crystal & symmetry & system & functional & remark & formation energy before relaxation [eV] & ΔM_net [μ_B] \\
\hline
orthorhombic lithium iron nitride Li3FeN2 & Ibam & neutral Va_{Fe}, Fe-rich conditions & DFT (r2SCAN) & ends as Li on Fe's site beside a vacancy of Li & 4.76 & 2 \\